NdMgGa(11-21) surface (P-62m) by r2SCAN meta-GGA → surface energy per unit area 1.1 J m⁻²
Sr2ZnO3(010) surface (C2/c) by r2SCAN meta-GGA → surface energy per unit area 0.9 J m⁻²
CaLaGa3OS6(011) surface (P2_1) by r2SCAN+rVV10 → surface energy per unit area 0.8 J m⁻²
Sb2OTe2(101) surface (P4/nmm) by r2SCAN+rVV10 (remark: perhaps lowered by a distortion) → surface energy per unit area 0.2 J m⁻²
Na3NdBr6(10-14) surface (R3) by r2SCAN+rVV10 → surface energy per unit area 0.3 J m⁻²
Fe2Co4GaSi(100) surface (P4/mmm) by r2SCAN meta-GGA → surface energy per unit area 2.4 J m⁻²
Mg2NF(100) surface (I4_1/amd) by r2SCAN+rVV10 → surface energy per unit area 1.2 J m⁻²
ZnGa2S4(101) surface (P-42m) by r2SCAN meta-GGA → surface energy per unit area 0.6 J m⁻²
HfPd15Sn4 (P4/mmm), (001) surface by r2SCAN+rVV10 → surface energy per unit area 1.8 J m⁻²
TaMo7 (Immm), (011) surface by r2SCAN meta-GGA → surface energy per unit area 3.3 J m⁻²
ordered GeTe0.25Se0.75(110) surface (Pmn2_1) by r2SCAN+rVV10 → surface energy per unit area 0.3 J m⁻²
Ca3Ga2P4(100) surface (C2/c) by r2SCAN+rVV10 → surface energy per unit area 0.8 J m⁻²
CaCu3Mn2Ru2O12(001) surface (C2/m) by r2SCAN meta-GGA → surface energy per unit area 1.5 J m⁻²
Ba4Sn2Bi5(100) surface (P2/m) by r2SCAN+rVV10 → surface energy per unit area 0.5 J m⁻²
cadmoindite (CdIn2S4), (100) slab by r2SCAN+rVV10 → surface energy per unit area 0.7 J m⁻²
ReOs3 (Pm-3m), (111) surface by r2SCAN meta-GGA → surface energy per unit area 2.8 J m⁻²